DFT results

compound & space group & theory & result \\
\hline
MoCr4 & I4/m, no. 87 & r²SCAN & occupation n_4d per Mo atom 5.3; occupied Mo 4d band center relative to the Fermi level -2.86 eV; occupation n_3d per Cr atom 5.0; occupied Cr 3d band center relative to the Fermi level -2.47 eV \\
La3PdPt2 & R-3c, no. 167 & r²SCAN & L* 71; a* value 6; b* (CIELAB color) 10; chroma C* 11 \\
AgBi2CuO2Se2 & P-4m2, no. 115 & r2SCAN shifted to the HSE06 gap + SOC & ordinary refractive index at 589 nm 3.88; index of refraction along c at a wavelength of 589 nm 4.21 \\
Y4PtInGe4 & C2/m & r²SCAN & occupation n_4d per Y atom 2.1; occupied Y 4d band center relative to the Fermi level -2.54 eV; occupation n_5d per Pt atom 8.9; occupied Pt 5d band center relative to the Fermi level -4.02 eV; occupation n_5s per In atom 1.1; occupied In 5s band center relative to the Fermi level -6.05 eV \\
LaRh3Pt2 & P6/mmm, no. 191 & r²SCAN & plasma frequency 4.79 eV; rms band velocity at the Fermi level 4.62 ×10⁵ m/s; resistivity–mean free path product (ρλ) 10.7 ×10⁻¹⁶ Ω m²; ħω_p,min 4.47 eV; max. plasma freq. 5.38 eV; resistivity × MFP along the best axis 8.68 ×10⁻¹⁶ Ω m² \\
SmZnSn & P63/mmc, no. 194 & r²SCAN & real part ε1 of the complex permittivity for 633 nm light 1.1; imaginary permittivity ε″ at 633 nm 24 \\
Ca3Co4As4 & I-43m & r²SCAN & volume 17.4 Å^3/atom \\
Ag2ZnGaS4 & I-4, no. 82 & r²SCAN & interband ε2 at 3 eV 0.61; interband ε2 at 5 eV 4.7 \\
GdNiB5O10 & P21/c & r2SCAN+U shifted to the HSE06 gap & n(0) 1.77; electronic contribution to the dielectric constant 3.12; refractive index at 589 nm 1.78; optical anisotropy Δn in the long-wavelength limit 0.041; optical birefringence at 589 nm 0.043; Abbe value 67 \\
Gd2W4O15 & P21/c, no. 14 & r2SCAN shifted to the HSE06 gap & n(0) 1.90; electronic contribution to the dielectric constant 3.61; refractive index at 589 nm 1.94; optical anisotropy Δn in the long-wavelength limit 0.061; optical birefringence at 589 nm 0.065; Abbe value 34 \\
Y6Pt2In & Immm, no. 71 & r²SCAN & Y–Pt nearest-neighbor distance 2.76 Å; Y–In nearest-neighbor distance 3.14 Å \\
Ag3Au4In & I4/mmm & r²SCAN & interband ε2 at 3 eV 6.0; interband ε2 at 5 eV 3.8 \\